First-principles data

Pt(CH2)(CH3)(cod) adsorbed on Si-terminated PtSi(011) (axes b < a < c), cod: 1,5-cyclooctadiene; rev-vdW-DF2; shortest bond from adsorbate Pt to surface Si: 2.31 Å; shortest bond from adsorbate Pt to surface Pt: 3.00 Å; shortest bond from adsorbate C to surface Si: 1.83 Å; longest Pt-C bond length within the adsorbate: 2.29 Å; longest C-C bond length within the adsorbate: 1.59 Å